(0 1 0)-oriented ordered Cd0.6Zn0.4S0.6Te0.4 surface (No. 8), 6.3 Å thick film by DFT-HSE06 -> calculated minimum vertical band gap 2.663 eV
MgCd2ZnSe4 (P3m1), (11-20) surface, 10.5 Å film by r2SCAN+D3(BJ) -> EA 3.9 eV
(11-20)-oriented ordered InP0.25As0.75 surface (No. 166), 9.9 Å thick film by MS0 (remark: doubtful: it includes the strain energy of another functional's geometry) -> γ_surf 0.6 J m-2
V3WMo4 intermetallic (No. 123), neutral vanadium-site vacancy (site 2 of 3), cell size N_atoms = 32 by DFT-r2SCAN -> density of electronic states g(E) within roughly 0.4 eV on either side of the Fermi level 0.727 states/eV per atom
Mg3Zr2 intermetallic (No. 166) by DFT-r2SCAN -> unit-cell edge length a 3.226 Å, lattice parameter c 38.85 Å, density ρ 3.635 g/cm3, mean nearest-neighbor separation 3.147 Å, shortest interatomic contact 3.075 Å
Mn2GeBr6 (C2/m), sheet, 2 layers by rMS-RPBEl -> EA 3.6 eV
tantalum rhenium silicide Ta9Re2Si16 (No. 5), middle dopant pair by vdW-DF2 -> density of electronic states g(E) within roughly 0.4 eV on either side of the Fermi level 0.383 states/eV per atom
CoNi3Al3 intermetallic (No. 44), (1 0 0) slab, 6.6 Å thick film by rMS-RPBEl -> magnetization M 0.3 μB/atom